DFT results

[HSE06 ΔSCF on r2SCAN geometries] α-Al2O3, H at an interstitial site next to H at an interstitial site (H_i–H_i), charge +2, atom: Al with 6 O at 1.80 to 2.02 Å, part of the defect (remark: such values missed their lab check, which had only other elements): Al 2p core-level shift relative to the perfect crystal = 1.01 eV
[r2SCAN ΔSCF] wurtzite AlN, B substitutional on Al next to an O substitutional on N (B_Al–O_N), charge -1, atom: Al with 1 O at 1.83 Å and 3 N at 1.87 to 1.88 Å, 1.8 Å from the defect (remark: such values missed their lab check, which had only other elements): Al 2p core-level shift relative to the perfect crystal = 0.01 eV, initial-state contribution to the Al 2p core-level shift relative to the perfect crystal = -0.09 eV, ΔE_B(Al 2p) due to final-state effects (vs. the pristine host) = 0.10 eV